| Compound | Space group | System | Theory | Remark | Result | observed |
|---|---|---|---|---|---|---|
| Ca2MgS3 | #71 | - | r²SCAN+D3(BJ) | doubtful | electron band mass 0.43 m_e | - |
| SrLa4Te5 (100) | #139 | 9.1-Å-thick slab | r²SCAN | - | surface energy 0.7 J m⁻² | - |
| Hf5C4N (001) | #87 | 6.9-Å-thick slab | r²SCAN | - | mean distance to the closest neighbouring atom 2.257 Å; distance between the top and bottom atomic planes of the slab 4.625 Å; separation of the closest pair of atoms 2.205 Å | - |
| Ca2Cu4Si3P | #99 | As_P, 1/4 substitution | r²SCAN | - | mean density of states in a window of roughly ±0.4 eV centred on E_F 0.248 states/eV per atom | - |
| RhAuIn4 | P4/mmm | (101) surface, 11.1 Å film | r²SCAN | - | mean distance to the closest neighbouring atom 2.728 Å; distance between the top and bottom atomic planes of the slab 9.159 Å; separation of the closest pair of atoms 2.684 Å | - |
| ordered Cd0.5Hg0.5Te | #122 | Au_Cd, 1/8 substitution | PBEsol0 | doubtful | M_tot per cell 3 μB | - |
| InGa5Sb6 | #146 | neutral Sb_i, 24 atoms per supercell, pure elements as reference | HSE06 | doubtful: it includes the strain energy of another functional's geometry | energy of formation 3.4 eV | - |
| CaCuO2 | #123 | Ge_Cu, 1/8 substitution | PBEsol | - | mean density of states in a window of roughly ±0.4 eV centred on E_F 0.133 states/eV per atom | - |
| Ta2Nb4As3P3 | #1 | Hf_Nb (site 3 of 4), 1/16 substitution | r²SCAN+SOC | - | mean density of states in a window of roughly ±0.4 eV centred on E_F 0.285 states/eV per atom | - |
| Ti3FeIr2 (101) | #123 | 5.6-Å-thick slab | PBEsol | - | electron work function 3.9 eV | - |
| La2O3 | R-3 | Sr substituting for La (site 2 of 3), 1 in 12 | HSE06 | - | calculated max. energy gap near E_F 4.519 eV; calculated gap between the highest occupied and lowest unoccupied levels 0.000 eV; M_tot per cell 1 μB; maximum site-projected spin moment 0.164 μB | undoped La2O3 (P-3m1): band gap = 6.0 eV (indirect, approximate) |
| Cr3N | P312 | neutral He interstitial, 24-atom cell | r²SCAN | - | greatest distance moved by any host atom 0.294 Å | - |
| InSb5Se4Te5 | Cm | - | r²SCAN+D3(BJ) | - | average interlayer distance d 10.18 Å | - |
| Rb3BiF6 | #146 | neutral Vac_Rb (site 3 of 3), 30 atoms per supercell, pure elements as reference | r²SCAN | - | energy of formation 4.8 eV | - |
| chalcopyrite MgSnSb2 | - | - | HISS | - | calculated max. energy gap near E_F 1.395 eV; calculated gap between the highest occupied and lowest unoccupied levels 1.395 eV | - |
| BaCuCrTe3 | #11 | - | PBEsol+DMFT | - | max. long-lived d moment (PM state) 3.442 μB; largest unscreened (instantaneous) d-shell local moment 3.630 μB | - |
| CdZn4Te5 | Cm | (010) surface, 4.3 Å film | HSE06 | - | CBM depth below vacuum 2.8 eV | - |
| RbKBrI | P4/mmm | (110) surface, 6.9 Å film | PBEsol | - | calculated E_g 4.1 eV | - |
| Y3NO3 | #166 | - | GLLB-SC | - | calculated max. energy gap near E_F 4.553 eV; calculated gap between the highest occupied and lowest unoccupied levels 4.553 eV | - |
| TbTaO4 | C2/c | (010) surface, 10.9 Å film | r²SCAN | doubtful: the cell isn't fully relaxed | IP 5.3 eV | - |
| Ta3W3Mo | R3m | (11-20) surface, 11.3 Å film | PBEsol | - | mean density of states in a window of roughly ±0.2 eV centred on E_F 0.722 states/eV per atom | - |
| CsClF6 | #148 | - | TASK | - | calculated E_g 4.1 eV | - |
| TaRuRh2 | #123 | neutral Ru_Ta, 32 atoms per supercell, pure elements as reference | SevenNet-0 (machine-learned potential) | - | energy of formation 2.4 eV | - |
| AgP3O8 | #12 | Pt_Ag, 1/4 substitution | PBEsol | - | M_tot per cell 1 μB | - |
| YZr3N4 | #221 | Ta_Zr, 1/12 substitution | r²SCAN | - | energy of substitution 2.1 eV | - |
| TiSnSe4 | P-1 | In substituting for Sn, 1 in 4 | r²SCAN+D3(BJ) | - | mean density of states in a window of roughly ±0.4 eV centred on E_F 0.359 states/eV per atom | - |
| MoCoGa | F-43m | V substituting for Mo, 1 in 8 | r²SCAN | - | lattice constant a 5.572 Å; average distance from the impurity site to the 4 nearest atoms 2.415 Å; per-atom volume change ΔV/V_0 -0.526 % | - |
| AgCu4AuSn2 | Amm2 | neutral Sn-on-Cu antisite (site 1 of 2), 32-atom cell | HSE06 | - | mean density of states in a window of roughly ±0.4 eV centred on E_F 0.216 states/eV per atom | - |
| CsKNa2Te2 | C2/m | Pb substituting for Na, 1 in 8 | PBEsol | - | energy of substitution 2.0 eV | - |
| NbRuP | Pnma | (001) surface, 14.3 Å film | HSEsol | - | mean density of states in a window of roughly ±0.2 eV centred on E_F 0.308 states/eV per atom | - |
| Heusler MnCu2In (110) | - | 6.5-Å-thick slab | PBEsol | - | spin polarization around the Fermi energy -36.54 %; maximum site-projected spin moment 3.813 μB | - |
| La2Zr2O7 (lanthanum zirconate) | #227 | - | HSE06 | - | calculated max. energy gap near E_F 5.540 eV; calculated gap between the highest occupied and lowest unoccupied levels 5.540 eV | - |